formula	symmetry	system	method	remark	energy of substitution [eV]
Fe5Co	P4/mmm	Cu substituting for Co, 1 in 4	mBEEF	doubtful: it includes the strain energy of another functional's geometry	1.1